Q: What does HSE06+SOC give for electrons in BiO(NO3) (Aem2)?
A: The Seebeck coefficient at 600 K (doping 1e+18 per cm³) is -689 μV/K, the Seebeck coefficient at 600 K (doping 1e+19 per cm³) is -491 μV/K, the Seebeck coefficient at 600 K (doping 1e+20 per cm³) is -292 μV/K and the Seebeck coefficient at 600 K (doping 1e+21 per cm³) is -96 μV/K.

Task: estimate the r2SCAN+SOC result for n-type conduction in As2Se2S (R3m, No. 160) (remark: The undoped crystal's own electrons and holes change the coefficient by 10 μV/K or more up to 10¹⁹ per cm³ at 900 K, and the second set's often at heavier doping and lower temperature too. Those values hang on the gap, and on giving electrons and holes the same relaxation time. r2SCAN usually makes a gap too narrow. HSE06 gives these bands a gap of 0.97 eV).
Answer: Seebeck coefficient at 300 K (doping 1e+18 per cm³) -431 μV/K, Seebeck coefficient at 300 K (doping 1e+19 per cm³) -253 μV/K, Seebeck coefficient at 300 K (doping 1e+20 per cm³) -116 μV/K and Seebeck coefficient at 300 K (doping 1e+21 per cm³) -64 μV/K

Q: What does HSE06 hybrid DFT give for the thulium chromium oxide TmCrO4 (I4122, No. 98)?
A: The electronic permittivity is 4.13, the refractive index is 2.03, the birefringence is 0.223, the reflectance below the gap is 0.116 and the electronic polarisability is 9.25 Å³ per formula unit.

Q: What does r2SCAN+rVV10 give for the barium hafnium sulfide Ba4HfS6 (R-3c, No. 167) (calculated at 300 K)?
A: The lattice thermal conductivity is 1.7 W/(m K), the isotopically pure lattice thermal conductivity is 1.7 W/(m K), the lattice thermal conductivity in 100 nm grains is 1.2 W/(m K), the lattice thermal diffusivity is 1.3 mm²/s, the isochoric heat capacity is 1.39 MJ/(m³ K) and the heat capacity weighted anharmonic linewidth percent of frequency is 2.5.

Q: What does r2SCAN+U and HSE06 give for LaV(PO4)2 (C2, No. 5)?
A: The strongest infrared line is 1075 cm-1, the strongest infrared line's intensity is 2418 km/mol, the total infrared intensity is 11003 km/mol and the highest polar longitudinal frequency is 1207 cm-1.

Task: estimate the r2SCAN+SOC result for holes in La2O2(CN2) (P-3m1, No. 164).
Answer: Seebeck coefficient at 300 K (doping 1e+18 per cm³) 815 μV/K, Seebeck coefficient at 300 K (doping 1e+19 per cm³) 616 μV/K, Seebeck coefficient at 300 K (doping 1e+20 per cm³) 418 μV/K and Seebeck coefficient at 300 K (doping 1e+21 per cm³) 215 μV/K

Task: estimate the HSE06+SOC result for n-type conduction in BaGeB2Se6 (P1, No. 1).
Answer: highest power factor over relaxation time (300 K) 17 ×10¹⁰ W/(m K² s), highest power factor over relaxation time (600 K) 25 ×10¹⁰ W/(m K² s) and highest power factor over relaxation time (900 K) 25 ×10¹⁰ W/(m K² s)

Q: What does r2SCAN+U give for Nb3V(PO4)6 (P1, No. 1)?
A: The computed least direct gap is 1.54 eV.